Calculated properties

Compound; Space group; Case; Method; D(E) averaged from about 0.4 eV below to about 0.4 eV above EF [states/eV per atom]
BaLa2Se3; P-3m1; neutral Ba-on-La antisite, 24-atom cell; r2SCAN+D4; 0.403
tetragonal Rh2CoAl4 intermetallic; P4/mmm; -; TASK; 0.406
NbFeB4; P6/mmm; neutral Nb vacancy, 24-atom cell; HSE06 hybrid DFT; 0.247
trigonal Ba2Au6Ge3 (barium gold germanide); P31m; -; r2SCAN+SOC; 0.394